We ran GGA-PBEsol on AlGaP₂ (space group P3m1) (+1.2% (11-20) biaxial strain) and found that its orientationally averaged effective hole mass (harmonic average) is 0.292 m_0.

We ran r2SCAN meta-GGA on Cl₆PbSi (space group P312) (applied [11-20]–[0001] shear of +0.75%) (remark: doubtful) and found that its orientationally averaged effective hole mass (harmonic average) is 2.829 m_0.

When LiBPbO4 (space group I-4) is calculated with DFT-LDA, the orientationally averaged effective hole mass (harmonic average) is 2.656 m_0.

We ran LAK on AsIn₅P₄ (space group R3m) and found that its orientationally averaged effective hole mass (harmonic average) is 0.202 m_0.

When As₂Se₅ (space group Fdd2) is calculated with GGA-PBEsol, the orientationally averaged effective hole mass (harmonic average) is 0.941 m_0.

We ran GGA-PBEsol on GaNaTe₂ (space group I4/mcm) (fixed NaInTe₂ cell) (remark: doubtful: the gap is so narrow that the bands may be inverted) and found that its orientationally averaged effective hole mass (harmonic average) is 0.484 m_0.

When InSb3S6 (space group R3m) is calculated with r2SCAN meta-GGA, the orientationally averaged effective hole mass (harmonic average) is 0.565 m_0.

We ran DFT-LDA on C₈Si₅Ti₃ (space group P-4) (fixed Zr₃Si₅C₈ cell) (remark: doubtful) and found that its orientationally averaged effective hole mass (harmonic average) is 1.742 m_0.

We ran GGA-PBE on GeSi₂ (space group P-3m1) (uniaxial [1-100] strain of +1.2%) and found that its orientationally averaged effective hole mass (harmonic average) is 0.168 m_0.

We ran r2SCAN meta-GGA on Cs3ZnBr5 (space group I4/mcm) (-4.5% biaxial strain in the (001) plane, other dimensions held) (remark: doubtful) and found that its orientationally averaged effective hole mass (harmonic average) is 1.786 m_0.

We ran GLLB-SC on HfO₈Si₂Zr (space group Amm2) and found that its orientationally averaged effective hole mass (harmonic average) is 1.563 m_0.

When Ga4P3As (space group Cm) is calculated with GGA-PBEsol, the orientationally averaged effective hole mass (harmonic average) is 0.175 m_0.

When O₆Pb₂SnZr (space group R3m) is calculated with PBEsol+U (remark: doubtful), the orientationally averaged effective hole mass (harmonic average) is 0.969 m_0.

We ran DFT-LDA on CuP₂ (space group P2₁/c) (applied [010]–[001] shear of +2.25%) (remark: doubtful) and found that its orientationally averaged effective hole mass (harmonic average) is 0.360 m_0.

We ran GGA-PBEsol on AgCl₆Rb₂Sc (space group P4/mmm) (uniaxial strain ∥ [110]: +3%, transverse dimensions constant) and found that its orientationally averaged effective hole mass (harmonic average) is 0.826 m_0, its E(ε) − E(0) is 2.465 meV atom⁻¹ and its longitudinal stress in uniaxial tension (+) or compression (−) is 1.031 GPa.

When GeO₈SiZn₄ (space group I-4) (uniaxial strain ∥ [100]: +4.5%, transverse dimensions constant) is calculated with GGA-PBEsol (remark: doubtful), the orientationally averaged effective hole mass (harmonic average) is 3.247 m_0.